monoclinic Co$_{3}$Cd$_{4}$ [C2/m] was studied in PBE, where its average distance from the Co site to the atoms in its nearest-neighbour shell equals 2.707 angstrom.
Within rev-vdW-DF2, trigonal YGe$_{2}$SbTe$_{5}$ [P3m1] (at 4 GPa) is found to have a relative volume change of -7.578 %.
Within PBE, monoclinic Mg$_{3}$Hg$_{3}$Se$_{5}$S [Cm] (biaxially strained by +1% in the (001) plane) is found to have a calculated electronic band gap of 0.28 eV.
A 2D form of TaS$_{2}$ (-1% in-plane biaxial strain) was studied in PBE (remark: without LO-TO splitting), where its highest phonon wavenumber at q = 0 (without LO–TO splitting) equals 388 cm^-1.
A 2D form of CdNi$_{2}$Br$_{6}$ (uniaxially strained in-plane by +2%, normal to a shortest lattice vector) was studied in LDA, where its EA equals 5.41 eV.
In the lab, Mg2Pb (Fm-3m) shows a = 6.82 Å (fluorite type (C1)) and a density of 5.1 g/cm³ (antifluorite). antifluorite Mg$_{2}$Pb was studied in PBE, where its unit-cell parameter a equals 6.915 angstrom, its density ρ equals 5.138 g/cm3 and its ⟨d$_{NN}$⟩ equals 2.994 angstrom.
Within PBE, tetragonal KLaHf$_{2}$O$_{6}$ [P4/mmm] is found to have a calculated smallest valence-to-conduction band gap at the same k-point of 3.557 eV.
Within LDA, trigonal ordered In$_{0.5}$Al$_{0.5}$BN$_{2}$ [P3m1] is found to have a calculated electronic band gap of 0.00 eV.
orthorhombic ordered W$_{0.5}$Mo$_{0.5}$N [Pmm2] ([001]–[100] shear strain: +1.5%) was studied in r2SCAN, where its density of states within about 0.2 eV of the Fermi energy equals 0.506 states/eV per atom.
Within r2SCAN+D3(BJ)-ATM, α-LiSiNO ([010] axis strained uniaxially by -1.2%) is found to have a conduction-band effective mass of 0.50 m₀.
Within SCAN, CsPbCl$_{2}$Br perovskite [P4/mmm] ([100] axis strained uniaxially by -2%) is found to have a hole effective mass (harmonic mean over directions) of 0.170 m₀.
Within optB88-vdW, a 2D form of AuC$_{12}$ is found to have a density of states within about 0.2 eV of the Fermi energy of 0.103 states/eV per atom.
Within PBEsol, cubic Cs$_{3}$ErBr$_{6}$ [Fm-3m] is found to have a V/N of 44.7 Å^3/atom.
trigonal Sb$_{2}$AlNP$_{2}$ [P3m1] was studied in HSE06, where its calculated electronic band gap equals 0.00 eV.
rhombohedral ScVAs$_{2}$ [R-3m] (biaxially strained by +1.6% in the (0001) plane) was studied in PBEsol, where its density of states within about 0.2 eV of the Fermi energy equals 0.943 states/eV per atom, its ⟨v$_{F}$⟩ equals 2.138 10⁵ m/s, its near-E$_{F}$ spin polarization equals 74.56 %, its maximum local spin moment equals 1.635 Bohr magnetons, its strain energy equals 4.130 meV atom⁻¹ and its mean in-plane normal stress in the tension-positive convention equals 2.394 GPa.
Within MACE-MPA-0 (machine-learned potential), ZrVN2 [P4/mmm] is found to have a V/N of 10.8 Å^3/atom.